Computed values

* aluminium niobate (#119), biaxial ε∥ = +1%, (001) plane: r²SCAN unit-cell parameter a 3.841 Å, cell length c 9.361 Å, theoretical density 4.422 g/cm3, avg. NN distance rNN 1.928 Å, shortest Al nearest-neighbour distance 1.897 Å, maximum first-shell Al–neighbour separation r_max 1.953 Å
* BiBr6CsSr (#149), biaxial ε∥ = +1.6%, (11-20) plane: r²SCAN unit-cell parameter a 7.781 Å, cell length c 8.010 Å, theoretical density 3.658 g/cm3, avg. NN distance rNN 2.988 Å, shortest Sr nearest-neighbour distance 3.050 Å, maximum first-shell Sr–neighbour separation r_max 3.058 Å
* ordered Sn0.75Ge0.25O2 (#12): r²SCAN unit-cell parameter a 9.292 Å, unit-cell parameter b 6.246 Å, cell length c 4.694 Å, theoretical density 6.788 g/cm3, avg. NN distance rNN 1.961 Å, β (conventional cell) 90.24 °
* GaIn2Na3O6 (#162), -1% [0001] uniaxial strain: r²SCAN unit-cell parameter a 5.410 Å, cell length c 5.600 Å, theoretical density 5.433 g/cm3, avg. NN distance rNN 2.171 Å, shortest In nearest-neighbour distance 2.186 Å, maximum first-shell In–neighbour separation r_max 2.186 Å